{"formula": "bromine", "sg": "#139", "xc": "LDA (VWN)", "remark": "doubtful: it includes the strain energy of another functional's geometry", "relative energy vs. the Cmce polymorph [meV atom⁻¹]": 95.75}
{"formula": "carbon diselenide", "sg": "#205", "xc": "rVV10", "relative energy vs. the Cmce polymorph [meV atom⁻¹]": 819.1}
{"formula": "cupric oxide", "sg": "#64", "case": "initial space group Cmc21", "xc": "DFT (LDA)", "remark": "doubtful: it includes the strain energy of another functional's geometry", "relative energy vs. the Cmce polymorph [meV atom⁻¹]": 6.01}
{"formula": "iron disilicide", "sg": "#12", "xc": "optB88-vdW", "remark": "doubtful: it includes the strain energy of another functional's geometry", "relative energy vs. the Cmce polymorph [meV atom⁻¹]": 91.69}